DFT results

CaGeO$_4$ (No. 1) by r2SCAN => site magnetic moment (max.) 0.56 μ_B, net magnetization 0.02 T, min(E$_{non}$-FM) − E$_{FM}$ -35 meV per magnetic atom
Ga$_2$Al$_3$O$_8$ (gallium aluminum oxide) (No. 12) by r2SCAN => site magnetic moment (max.) 0.17 μ_B, net magnetization 0.09 T, spin polarization ratio at the Fermi energy (absolute value) 100 %, min(E$_{non}$-FM) − E$_{FM}$ 6 meV per magnetic atom
CuNiHfO4 (P-1) by r²SCAN+U (remark: the magnetic order is undecided) => site magnetic moment (max.) 1.68 μ_B, net magnetization 0.16 T
Hg$_2$MnF$_6$ (mercury manganese fluoride) (No. 2) by r²SCAN+U+rVV10 => site magnetic moment (max.) 4.14 μ_B, net magnetization 0.00 T, min(E$_{non}$-FM) − E$_{FM}$ -12 meV per magnetic atom
CuNiCoSnS4 (P1) by r²SCAN+rVV10 => site magnetic moment (max.) 2.12 μ_B, net magnetization 0.00 T
CoNiIr3In2 (P1) by r2SCAN (remark: the magnetic order is undecided) => site magnetic moment (max.) 2.09 μ_B, net magnetization 0.30 T, spin polarization ratio at the Fermi energy (absolute value) 18 %, min(E$_{non}$-FM) − E$_{FM}$ 0.0 meV per magnetic atom
Mn$_2$TiTcO$_6$ (manganese titanium technetium oxide) (No. 7) by r²SCAN+U => site magnetic moment (max.) 4.11 μ_B, net magnetization 0.00 T, min(E$_{non}$-FM) − E$_{FM}$ -92 meV per magnetic atom
W-Mn-Co compound WMnCo$_2$ (No. 216) by r2SCAN => site magnetic moment (max.) 2.88 μ_B, net magnetization 1.43 T, spin polarization ratio at the Fermi energy (absolute value) 30 %, min(E$_{non}$-FM) − E$_{FM}$ 79 meV per magnetic atom
LaBiRuO5 (C2/m) by r²SCAN+rVV10 => site magnetic moment (max.) 0.78 μ_B, net magnetization 0.00 T, min(E$_{non}$-FM) − E$_{FM}$ -133 meV per magnetic atom
CrCoP (chromium cobalt phosphide) (No. 62) by r2SCAN (remark: the magnetic order is undecided) => site magnetic moment (max.) 2.87 μ_B, net magnetization 0.48 T, spin polarization ratio at the Fermi energy (absolute value) 6 %, min(E$_{non}$-FM) − E$_{FM}$ -69 meV per magnetic atom
Mn$_2$Nb$_8$O$_7$ (manganese niobium oxide) (No. 139) by r2SCAN => site magnetic moment (max.) 2.30 μ_B, net magnetization 0.00 T, spin polarization ratio at the Fermi energy (absolute value) 0.00 %
Co2CrGe (Fm-3m) by r²SCAN+rVV10 => site magnetic moment (max.) 2.14 μ_B, net magnetization 1.02 T, spin polarization ratio at the Fermi energy (absolute value) 99 %, min(E$_{non}$-FM) − E$_{FM}$ 100 meV per magnetic atom
Ni2CoMoO6 (Pc) by r²SCAN+U => site magnetic moment (max.) 2.47 μ_B, net magnetization 0.00 T, min(E$_{non}$-FM) − E$_{FM}$ -31 meV per magnetic atom
Fe3ReO8 (P1) by HSE06 => site magnetic moment (max.) 3.87 μ_B, net magnetization 0.29 T, min(E$_{non}$-FM) − E$_{FM}$ -167 meV per magnetic atom
Mo3MnC2 (Pc) by r2SCAN => site magnetic moment (max.) 2.90 μ_B, net magnetization 0.00 T, spin polarization ratio at the Fermi energy (absolute value) 0.00 %, min(E$_{non}$-FM) − E$_{FM}$ -39 meV per magnetic atom
TiMn$_3$RuP$_4$ (titanium manganese ruthenium phosphide) (No. 11) by r²SCAN+rVV10 => site magnetic moment (max.) 3.51 μ_B, net magnetization 0.32 T, spin polarization ratio at the Fermi energy (absolute value) 39 %, min(E$_{non}$-FM) − E$_{FM}$ -76.7 meV per magnetic atom